DFT results

At the r²SCAN level, rhombohedral Sr3Y(BO3)3 [R-3] shows a √⟨u_c²⟩ of Sr at 298 K of 0.089 Å, a √⟨u_⊥c²⟩ of Sr at 298 K of 0.095 Å, a √⟨u_c²⟩ of Y at 298 K of 0.074 Å, a √⟨u_⊥c²⟩ of Y at 298 K of 0.076 Å, a √⟨u_c²⟩ of B at 298 K of 0.082 Å and a √⟨u_⊥c²⟩ of B at 298 K of 0.083 Å.